Simulation summary

CaMgHf2O6 (#26)
functional: DFT (r2SCAN)
volume: 12.0 Å³/atom

PdAlTe2 (P-3m1)
functional: r²SCAN+rVV10
exfoliation energy: 15.7 meV/Å²

Ta3W12MoN24 (Cm)
functional: DFT (r2SCAN)
volume: 11.1 Å³/atom

CaAu2HfO4(11-1) slab (#10)
functional: DFT (r2SCAN)
ionization potential: 5.23 eV

MoGa2 (Fddd), (111) surface
functional: DFT (r2SCAN)
work function: 4.69 eV

BaC2S2O6F6 (barium triflate) (#15)
functional: r²SCAN+rVV10
shear modulus: 10 GPa
Young's modulus: 26 GPa

Cd(NH3)F2 (#160)
functional: r²SCAN+D4
formation energy: -1.25 eV/atom

Ba4Ti2O7(O2) (#129)
functional: r²SCAN+rVV10
volume: 14.8 Å³/atom